Computed values

[r2SCAN molecular dynamics] initially bare W(110), then modified (added Cl: 7.1 per nm²), recoil ejection of W from the surface, kick along the outward normal to the W atom, which has 10 W-W and 2 W-Cl bonds to the surface and lies 1.93 Å below the highest atom, 0.85 nm² cell at 0 K, one trajectory after a recoil of 13.18 eV, the departing fragment being the kicked atoms with any ligands that hung on them, less any that have broken away: vertical rise of the escaping fragment at 157.51 fs = 3.51 angstrom, vertical rise of the escaping fragment at 202.17 fs = 4.02 angstrom, vertical rise of the escaping fragment at 260.22 fs = 4.52 angstrom, vertical rise of the escaping fragment at 367.31 fs = 5.00 angstrom
[r2SCAN molecular dynamics] a-InGaZnO4 dosed with 6.0 HCl per nm², starting from the bare surface, recoil ejection of GaCl from the surface, kick along the outward normal to the group GaCl as a whole with ligands that it shared with its neighbours, which has 4 Ga-O and 1 Cl-Zn bonds to the surface and whose Ga lies 3.52 Å below the highest atom, 1.16 nm² cell at 0 K, one trajectory after a recoil of 14.28 eV, the departing fragment being the kicked atoms with any ligands that hung on them, less any that have broken away (remark: may be off, as the trajectory didn't conserve energy well; a learned potential made the glass): vertical rise of the escaping fragment at 106.3 fs = 3.51 angstrom, vertical rise of the escaping fragment at 133.3 fs = 4.02 angstrom, vertical rise of the escaping fragment at 167.8 fs = 4.51 angstrom, vertical rise of the escaping fragment at 202.3 fs = 5.02 angstrom, vertical rise of the escaping fragment at 248.8 fs = 5.51 angstrom
[r2SCAN molecular dynamics] initially bare Si(100), with buckled dimers (p(2×2)), then modified (added F: 16.9 per nm²), recoil ejection of F from the surface, kick along the outward normal to the F atom, which has 1 F-Si bond to the surface and is outermost, 1.18 nm² cell at 0 K, one trajectory after a recoil of 4.419 eV, the departing fragment being the kicked atoms with any ligands that hung on them, less any that have broken away (remark: may be off, as the trajectory didn't conserve energy well): vertical rise of the escaping fragment at 241.64 fs = 3.54 angstrom, vertical rise of the escaping fragment at 287.51 fs = 4.02 angstrom
[r2SCAN molecular dynamics] a-HfO2 dosed with 15.1 HF per nm², starting from the bare surface, recoil ejection of HfF3 from the surface, HfF3 given 14.88 eV along the outward surface normal as one unit, bound by 3 Hf-F bonds, Hf 1.54 Å beneath the top atom, 1.19 nm² cell, T = 0 K, one MD run, leaving fragment counted as the kicked atoms and any ligands that stayed on them, without those that detached (remark: may be off, as the trajectory didn't conserve energy well; a learned potential made the glass): vertical rise of the escaping fragment at 14.8 fs = 0.51 angstrom, vertical rise of the escaping fragment at 31.3 fs = 1.04 angstrom, vertical rise of the escaping fragment at 47.8 fs = 1.52 angstrom, vertical rise of the escaping fragment at 67.3 fs = 2.03 angstrom, vertical rise of the escaping fragment at 88.3 fs = 2.52 angstrom, vertical rise of the escaping fragment at 110.8 fs = 3.02 angstrom
[r2SCAN molecular dynamics] initially bare Mo(100), then modified (added N: 1.3 per nm²), recoil ejection of MoN from the surface, kick along the outward normal to the group MoN as a whole with ligands that it shared with its neighbours, which has 9 Mo-Mo and 4 N-Mo bonds to the surface and whose Mo lies 0.60 Å below the highest atom, 0.79 nm² cell at 0 K, one trajectory after a recoil of 8.047 eV, the departing fragment being the kicked atoms with any ligands that hung on them, less any that have broken away: vertical rise of the escaping fragment at 15.04 fs = 0.54 angstrom, vertical rise of the escaping fragment at 30.85 fs = 1.01 angstrom, vertical rise of the escaping fragment at 53.29 fs = 1.53 angstrom, vertical rise of the escaping fragment at 75.75 fs = 2.03 angstrom, vertical rise of the escaping fragment at 101.01 fs = 2.52 angstrom, vertical rise of the escaping fragment at 145.92 fs = 3.03 angstrom
[r2SCAN molecular dynamics] Cl- and NH-bearing β-Si3N4(0001) (6.0 and 6.0 per nm² respectively), recoil ejection of SiCl from the surface, SiCl given 33.22 eV along the outward surface normal as one unit, bound by 3 Si-N bonds, Si 1.80 Å beneath the top atom, 1.50 nm² cell, T = 0 K, one MD run, leaving fragment counted as the kicked atoms and any ligands that stayed on them, without those that detached: vertical rise of the escaping fragment at 5.39 fs = 0.53 angstrom, vertical rise of the escaping fragment at 10.87 fs = 1.04 angstrom, vertical rise of the escaping fragment at 16.49 fs = 1.53 angstrom, vertical rise of the escaping fragment at 23.2 fs = 2.06 angstrom, vertical rise of the escaping fragment at 29.08 fs = 2.51 angstrom, vertical rise of the escaping fragment at 36.12 fs = 3.02 angstrom
[r2SCAN molecular dynamics] fluorinated monoclinic ZrO2(-111), with 18.0 F per nm², recoil ejection of ZrF from the surface, kick along the outward normal to the group ZrF as a whole, which has 3 Zr-O and 4 Zr-F bonds to the surface and whose Zr lies 1.80 Å below the highest atom, 1.33 nm² cell at 0 K, one trajectory after a recoil of 15.45 eV, the departing fragment being the kicked atoms with any ligands that hung on them, less any that have broken away: vertical rise of the escaping fragment at 10.01 fs = 0.51 angstrom, vertical rise of the escaping fragment at 21.14 fs = 1.05 angstrom, vertical rise of the escaping fragment at 33.34 fs = 1.57 angstrom, vertical rise of the escaping fragment at 46.36 fs = 2.06 angstrom, vertical rise of the escaping fragment at 60.92 fs = 2.52 angstrom, vertical rise of the escaping fragment at 78.3 fs = 3.01 angstrom
[r2SCAN molecular dynamics] reconstructed F-terminated amorphous Al2O3, recoil ejection of AlF from the surface, outward-normal kick to the whole AlF group incl. shared ligands, 3 Al-O and 1 F-Al bonds to the surface, Al 2.74 Å below the highest atom, 1.11 nm² cell, 0 K, one trajectory, 20.1 eV recoil, departing fragment = kicked atoms plus ligands that stayed on them, minus any that broke away (remark: a learned potential made the glass): vertical rise of the escaping fragment at 5.92 fs = 0.54 angstrom, vertical rise of the escaping fragment at 12.05 fs = 1.06 angstrom, vertical rise of the escaping fragment at 18.43 fs = 1.56 angstrom, vertical rise of the escaping fragment at 24.96 fs = 2.02 angstrom, vertical rise of the escaping fragment at 33.74 fs = 2.54 angstrom, vertical rise of the escaping fragment at 43.86 fs = 3.02 angstrom
[r2SCAN molecular dynamics] initially bare Cu(110), then modified (added Cl: 8.4 per nm²), recoil ejection of Cu from the surface, kick along the outward normal to the Cu atom, which has 7 Cu-Cu and 2 Cu-Cl bonds to the surface and lies 1.82 Å below the highest atom, 0.72 nm² cell at 0 K, one trajectory after a recoil of 6.24 eV, the departing fragment being the kicked atoms with any ligands that hung on them, less any that have broken away: vertical rise of the escaping fragment at 105.14 fs = 3.51 angstrom, vertical rise of the escaping fragment at 131.29 fs = 4.02 angstrom, vertical rise of the escaping fragment at 162.55 fs = 4.53 angstrom
[r2SCAN molecular dynamics] monolayer MoS2 with 11.5 O per nm² added, recoil ejection of SO2 from the surface, SO2 given 2.747 eV along the outward surface normal as one unit, bound by 2 S-O bonds, S 3.55 Å beneath the top atom, 1.40 nm² cell, T = 0 K, one MD run, leaving fragment counted as the kicked atoms and any ligands that stayed on them, without those that detached (remark: may be off, as the trajectory didn't conserve energy well): vertical rise of the escaping fragment at 20.04 fs = 0.52 angstrom, vertical rise of the escaping fragment at 50.04 fs = 1.01 angstrom, vertical rise of the escaping fragment at 98.04 fs = 1.50 angstrom, vertical rise of the escaping fragment at 161.04 fs = 2.02 angstrom, vertical rise of the escaping fragment at 227.04 fs = 2.50 angstrom, vertical rise of the escaping fragment at 302.03 fs = 3.02 angstrom